Simulation summary

CuZrSe2 (P-3m1, #164) by HSE → formation energy from the elements -1.01 eV atom⁻¹
AgAlTe2 (P-4m2, #115) by r²SCAN → formation energy from the elements -0.41 eV atom⁻¹
LiCuAl2Te4 (I-4, #82) by PET-MAD-S 1.6 (machine-learned potential) → formation energy from the elements -0.65 eV atom⁻¹
LaAt3 (Cmcm, #63) by rev-vdW-DF2 → formation energy from the elements -1.56 eV atom⁻¹
CdCu4S4Se (R3m, #160) by vdW-DF3-opt2 (remark: doubtful: it includes the strain energy of another functional's geometry) → formation energy from the elements -0.27 eV atom⁻¹
Ca3Cd2P4 (C2/m, #12) by PET-OMat-S (machine-learned potential) → formation energy from the elements -0.77 eV atom⁻¹
SrLaIr2P2 (P-3m1, #164) by PET-MAD-S 1.6 (machine-learned potential) → formation energy from the elements -1.19 eV atom⁻¹
HfO2 (Pa-3, #205) by OFR2 → formation energy from the elements -3.54 eV atom⁻¹; vs observed: HfO2 (monoclinic, P21/c): formation enthalpy -1144.7 kJ/mol (298 K)
Zr3FeZn2 (P4/mmm, #123) by GGA-PBEsol → formation energy from the elements -0.27 eV atom⁻¹
LuCuGe (P6_3/mmc, #194) by HSE → formation energy from the elements -0.72 eV atom⁻¹
BaSrTiTe2Se2 (P21) by PET-OMat-S (machine-learned potential) → formation energy from the elements -1.45 eV atom⁻¹
BeZnPb2As4 (I-42m, #121) by HSE (remark: doubtful: it includes the strain energy of another functional's geometry) → formation energy from the elements -0.09 eV atom⁻¹